DFT results

| Crystal | Space group | Case | measured | Functional | Electron effective mass [m_e] |
|---|---|---|---|---|---|
| corundum-type In2O3 | R-3c | -3% uniaxial strain along [0001] | unstrained In2O3 (Ia-3): electron mass = 0.3 m_e (crystalline) | PBE | 0.16 |
| tetragonal Li₂CdNb₂O₇ | I4/mmm, tetragonal | - | - | WC | 0.42 |
| tetragonal hafnium germanate (HfGeO₄) | P4̄2₁m, tetragonal | - | - | PBE+U | 0.39 |
| GeZrO4 | P-4m2 | - | - | r2SCAN | 0.30 |